Calculations on Y₄Te₃Se₂S₂ (space group C2) with HSE06 hybrid DFT (remark: doubtful: it includes the strain energy of another functional's geometry) yield an energy of mixing from Y4Te3S4 and Y4Te3Se4 in the C2/m structure of 12.38 meV/atom.